Formula; Symmetry; Case; Functional; Remark; Result
low-density amorphous InGaZnO₄ (4.75 g/cm³); -; "In atom (with a share of the trapped electrons; neighbours O at 2.16, 2.34 and 2.46 Å; nearest metal Zn at 2.99 Å; 2.49 Å from the defect) at interstitial H (charge -1; as a hydroxyl; nearest metals Ga at 2.4 Å, In at 2.5 Å, In at 2.6 Å, In at 2.8 Å and Ga at 3.0 Å)"; HSE06 on r2SCAN geometries; "such values missed their lab check, which had only other elements; a learned potential made the glass; it may ionize in a larger cell; metals trap two of the electrons, and in HSE06 such forms are almost never as stable as charge +1"; "¹¹⁵In NMR quadrupolar coupling parameter C_Q -339 MHz; η (EFG) 0.34"
halite-type Al₀.₆₇Sc₀.₃₃N with lutetium replacing 16.7% of the host cations; -; zero pressure, one Al₂₄Sc₁₆Lu₈N₄₈ SQS; r2SCAN+rVV10; -; volume per cation site 20.50 Å³
amorphous SiO2 with 4.1 OH per nm²; -; "C atom (in a molecule with no bond to the surface; bonded to 3 H and Si; one of 2 alike) of intact adsorbed SiMe2(NMe2)2, coverage 0.69 per nm²"; PBEsol ΔSCF on r2SCAN+rVV10 geometries; "its lab check passed, but had no case like this; one small patch, and a learned potential made the glass; the surface is metastable, as it has a lower form"; C 1s core-electron binding energy (CEBE) from the adsorbate-free substrate's vacuum level on a scale anchored to one measured line 290.33 eV
the gas-phase dissociative electron attachment e⁻ + InH2(NH2) → InH2 + NH2⁻; -; -; B2GP-PLYP-D3(BJ)//ωB97X-D3(BJ); not checked against measurements; thermodynamic threshold energy at 0 K 2.63 eV
amorphous phase of In-Ga-Zn-O with 1:2:1 cation stoichiometry; -; "Ga atom (bonded to 4 O; 2.38 Å from the defect) at interstitial H (charge +1; as a hydroxyl; nearest metals Ga at 2.4 Å, Ga at 2.4 Å, Zn at 2.4 Å, Ga at 2.7 Å and Zn at 2.8 Å)"; LAK on r2SCAN geometries; "such values missed their lab check; a learned potential made the glass"; ⁷¹Ga quadrupolar coupling constant C_Q 19.9 MHz
corundum (Al₂O₃); -; C_Al–Hᵢ center, charge +2, atom: O with 1 H at 1.01 Å and 3 Al at 1.88 to 1.91 Å, 1.0 Å from the defect; r2SCAN; -; "QTAIM atomic charge of O in the ground state -1.57 e; O Bader charge variation ΔQ with respect to the perfect lattice 0.10 e"
otherwise Cl-covered Si(001) with a (2×1) reconstruction; -; reaction Ga(C2H5)3(g) → Ga(C2H5)2* + C2H5* (dissociative adsorption) at the two atoms of one dimer (bare Si and bare Si), 2.36 nm² simulation cell; r2SCAN+rVV10; -; "d(Ga-Si) of the new bond, product 2.47 Å; d(C-Si) of the new bond, product 1.89 Å"
MgCl2(10-14); -; reaction MgH* + Cl* → Mg vacancy + MgHCl(g) at a top Mg atom (originally bonded to 5 Cl), 1.56 nm² cell; RPBE//r2SCAN+rVV10; not checked against measurements; ΔE_des of the etch product 1.88 eV
the gas-phase ion-pair formation e⁻ + SnF4(NMe3) → SnF4⁻ + NMe3⁺ + e⁻; -; -; B2GP-PLYP-D3(BJ)//ωB97X-D3(BJ); not checked against measurements; thermodynamic threshold energy at 0 K 6.78 eV
beta-Si₃N₄; -; nitrogen vacancies, site: N, Wyckoff 2c (3-fold axis), charge state: +1; PBEsol; "a lower structure may have been missed; this charge state may not be the stable one"; silicon–vacancy separation for the 3 closest silicon atoms 1.72 Å
gas-phase dissociative ionization e⁻ + PCl2(SMe) → PCl(SMe) + Cl⁺ + 2 e⁻; -; -; B2GP-PLYP-D3(BJ)//ωB97X-D3(BJ); not checked against measurements; thermodynamic threshold energy at 0 K 16.12 eV
Ni3Al; Pm-3m; C migration by the interstitial mechanism, under 1 bar each of CH4 and H2, as if the solution stayed dilute and no compound formed; r2SCAN + harmonic transition-state theory; "not checked against measurements; run without spin, though r2SCAN would give the crystal moments; beyond the dilute limit, so only a formal value"; "log10 permeability in atoms/(m·s) at 400 °C 2.5; log10 permeability in atoms/(m·s) at 800 °C 12.3"
tantalum ruthenium silicide TaRuSi; Ima2; relaxed using the r2SCAN functional, c the shortest axis and b the longest; PBEsol + Boltzmann transport with a constant mean free path; "the same calculation in r2SCAN missed its lab check; so anisotropic that a polycrystal's value can lie far from the mean"; "apparent charge-carrier density from the modulus of the mean Hall constant at 295 K 0.702 ×10²² cm⁻³; μ_Hall/ℓ (T = 295 K, MFP ℓ in nm) 3.53 cm²/(V s)"
bare TiN(100) surface; -; "reaction Ru(dmbd)(CO)3 → Ru(dmbd)(CO)2* + CO* (Ru(dmbd)(CO)3 = tricarbonyl(2,3-dimethylbutadiene)ruthenium) at a full inhibitor layer of acetic acid (bound by AcOH → C2H3O2* + ½ H2; 5.6 per nm²), 1.78 nm² supercell, gas pressure 10 Pa"; transition-state theory on optB88-vdW//r2SCAN+rVV10; "not checked against measurements; from a constrained structure, not a true saddle; its electronic state is in doubt; the final products' energy is unknown; with estimated vibrations"; "log10 of the net turnover frequency in s⁻¹ at 150 °C, neglecting competing reactions -36.2; log10 of the net turnover frequency in s⁻¹ at 250 °C, neglecting competing reactions -29.8; log10 of the net turnover frequency in s⁻¹ at 350 °C, neglecting competing reactions -25.5"
second transition state in the aqueous cleavage of the Si-H bond of Si(OSiH3)(SiH3)2-H (a cluster model of silicon's native oxide) by HF2⁻; -; "3 further explicit waters, etchant at 1 mol/L, associative path; at this point: Si-F forms, Si-H breaks and H transfer"; B3LYP-D4/C-PCM; -; "length of the Si–H bond to the leaving group 1.904 Å; magnitude of the unstable-mode frequency 422 cm^-1"
monoclinic HfO₂; -; Ni_Hf center, charge 0, spin 1, about C1 symmetry, nucleus: O with 1 Ni at 2.18 Å and 2 Hf at 2.21 to 2.25 Å, 2.18 Å from the atom with the most spin; HSE06; the ground state is unsure; "isotropic ¹⁷O HFCC -46.1 MHz; ¹⁷O anisotropic hfi parameter (A∥ − a)/2 -63.3 MHz; ¹⁷O quadrupolar coupling constant C_Q -14.9 MHz; quadrupole asymmetry parameter 0.17; atomic spin population (Voronoi partitioning) 0.948 electrons; atomic s spin population ρ_s (PAW sphere) 0.018 electrons"
the reaction Cu(hfac)(vtms)* → Cu(CF3C(O)CC(CF3)O)(vtms)* + H* on Al-terminated θ-CuAl2(001); -; hfac: hexafluoroacetylacetonate, vtms: vinyltrimethylsilane, SiC5H12; harmonic transition-state theory on r2SCAN+rVV10//rev-vdW-DF2; "the same calculation in rev-vdW-DF2 missed its lab check on barriers; it probably has a faster way to split"; "log10(k_1/s⁻¹), forward step, T = 200 °C -3.2; log10(k_1/s⁻¹), forward step, T = 300 °C -0.4; log10(k_1/s⁻¹), forward step, T = 400 °C 1.6; 300 °C reverse rate constant per site at unit coverages, log10(k/s⁻¹) 3.0; log10 of the reaction probability per gas-surface collision at 300 °C 0.0"
(In, Li) co-doped anatase TiO₂ (1 In_Ti + 1 Li_i in 8 f.u.); -; lowest-energy config. found, stress σ = 0; PBEsol; "the same calculation in r2SCAN+rVV10 missed its lab check; these methods wrongly put other TiO2 phases below rutile"; total energy referenced to the rutile polymorph -40.0 meV per formula unit
interstitial H in amorphous Ga2O3; -; 180-atom sample no. 3; DD-PBE0; "a learned potential made the glass; the activation energy is too high, to judge by measurements"; effective long-range hopping barrier with the deepest site as energy zero, charge +1 1.39 eV
the aqueous reaction Si(OH)2(OSiH3)(CH=CH2) + HF → SiF(OH)2(CH=CH2) + SiH3(OH); -; undissociated molecules at 1 mol/L in pure water, no explicit solvent; ωB97M-V/C-PCM//B3LYP-D4; checked against only a few measurements; Δ_rG(25 °C) -28.8 kJ mol⁻¹
gaseous GeMe3(SiCl3); -; -; PBE0-D3(BJ); -; "Ge-L bond length (L bound through C) 1.949 Å; Ge-L bond length (L bound through Si) 2.375 Å; IAO partial charge of the central Ge atom 0.73 e; Bader partial charge on the Ge centre 1.28 e"
the reaction IrF6(g) + 3/2 CH3OH(g) → Ir(s) + 3/2 CO(g) + 6 HF(g); -; -; ωB97M(2) with measured sublimation enthalpies; the same calculation in ωB97M-V missed its lab check; 298 K reaction enthalpy -5.59 eV
4H-SiC; -; Ta_Si center, Si(k) site, total magnetization 0 μ_B (q = +1) and 1 μ_B (q = 0); DD-r2SCAN; -; "E(0/1+) - E_VBM 2.65 eV; E_CBM - E(0/1+) 0.85 eV"
the gas-phase reaction AlCl2(NEtMe) → AlCl2(NHMe) + C2H4; -; -; transition-state theory on ωB97M-V//PBE0-D3(BJ); not checked against measurements; "log10 k∞ (s⁻¹) at 200 °C -21.7; log10 k∞ (s⁻¹) at 300 °C -15.6; log10 k∞ (s⁻¹) at 400 °C -11.2"